According to r²SCAN+rVV10, TlHgBr2F [P21/m] has a calculated band gap Eg of 2.41 eV.

At the HSE06 level, BaWF6 [C2/m] shows a calculated band gap Eg of 2.21 eV.

At the HSE06 level, Ba2Te3 [P-1, no. 2] shows a calculated band gap Eg of 1.45 eV.

At the HSE06 level, Ce4MoO10 [R-3m, no. 166] shows a calculated band gap Eg of 1.56 eV.

At the HSE06 level, Ca2CoScO6 [P21/c, no. 14] shows a calculated band gap Eg of 1.78 eV.

According to HSE06, Cs3Y2NpTe6 [C2/m, no. 12] has a calculated band gap Eg of 1.82 eV.

At the HSE06 level, AgGa4Te7 [Pmn21] shows a calculated band gap Eg of 0.47 eV.

At the r²SCAN+rVV10 level, C12H12N4O4Zn [P-1, no. 2] shows a calculated band gap Eg of 3.03 eV.